a-SiO2/a-InGaZnO4 stack, added O atom (bonded to 1 O at 1.43 Å and 1 Si at 1.65 Å with an angle of 107°; 1.6 Å into the amorphous SiO2 from the interface) at interstitial O (charge 0; 1.6 Å into the amorphous SiO2 from the interface) in a stack by r2SCAN ΔSCF on HSE06 geometries (remark: atoms' shifts narrowly missed their lab check; one small model of the interface; a final state kept from drawing electrons into an empty level; includes this model's interface dipole) → O 1s binding energy shift relative to the average inside the defect-free amorphous InGaZnO4 2.78 eV
amorphous ternary oxide containing gallium and zinc in a mole ratio of 2 to 1, O atom (neighbours Ga at 1.90 Å (which has 4 O), Ga at 1.94 Å (4 O), Zn at 2.00 Å (4 O); 1.95 Å from the defect) at an O vacancy (charge +2; the missing O was bonded to 2 Ga and 1 Zn; nearest metals Zn at 1.8 Å, Ga at 2.1 Å, Ga at 2.6 Å, Zn at 3.0 Å and Ga at 3.3 Å) by LAK ΔSCF on r2SCAN geometries (remark: not checked against measurements; a learned potential made the glass; without the cell's charged background, about 0.2 eV higher per unit of positive charge) → O 1s chemical shift in binding energy, referenced to the average of all O sites in the defect-free film 0.86 eV
hydroxylated h-La2O3(0001) with 10.0 OH nm⁻², O atom (in C2H3O2; bonded to C, and to La of the surface; accepting an H bond from O) of the adsorbed product of the step OH* + AcOH → OAc* + H2O, coverage = 0.83/nm2 by HSE06 ΔSCF on r2SCAN+rVV10 geometries (remark: its lab check passed, but had no case like this; one of several forms of this termination; the surface is metastable, as it has a lower form; the substrate's O line converged slowly; the product may have lower forms; a little less sure, as it converged slowly) → O 1s binding energy shift relative to the substrate peak 3.70 eV
molybdenite (MoS2) in P6_3/mmc, hexagonal, (O_S + Ta_Mo) complex, 2H polytype, at the measured lattice, charge -1, atom: O with 1 Ta at 2.06 Å and 2 Mo at 2.08 Å, part of the defect by HSE06 ΔSCF on r2SCAN geometries (remark: such values missed their lab check) → O 1s binding energy minus that of oxygen substituting for sulfur in charge state 0 -0.53 eV